According to GGA-PBEsol, CdZn3SeTe3 in Amm2, #38 has a cell volume per atom of 28.0 Å³/atom.

At the GGA-PBEsol level, Mg3In2P4 in C2/c, #15 (at p = 6 GPa) shows a calculated energy gap of 0.59 eV.